Calculated properties

According to r²SCAN, rhombohedral Ta₂Tl₂CS₂ in R3̄m (wavelength: 633, thickness: 10) has a CIELAB yellow-blue coordinate b* of 7, a CIE 1976 a,b chroma of 9, a fraction of incident solar radiation absorbed by a flat surface of 38 %, a luminous transmittance in daylight (10 nm film) of 50 %, a spectral width of the hyperbolic region of 0.62 eV and a difference in reflectivity between polarization directions at a wavelength of 633 nm of 38 points.